At the LC-ωPBE-D3(BJ)/SMD//B3LYP-D4 level, H3PO4 cleavage of the Si-O bond in Si(CH2NH2)(OH)2-OSiH3, a cluster model of a low-k film or silane monolayer, in aqueous solution (associative pathway, 3 additional explicit waters, etchant concentration 1 mol/L) (remark: this method missed its lab check; the change with temperature is unreliable) shows a log10(k_Eyring/s⁻¹) per bond at 80 °C with 1 mol/L etchant of 6.3 and a log10(k_Eyring/s⁻¹) per bond at 160 °C with 1 mol/L etchant of 7.4.